Q: What does DFT (r2SCAN) give for P4Sc3V (space group P3m1, no. 156)?
A: The V/N is 17.5 A^3/atom.

Task: estimate the vdW-DF2 result for Si2V (space group Fddd, no. 70) (remark: without LO-TO splitting).
Answer: highest optical phonon frequency at Γ 433 1/cm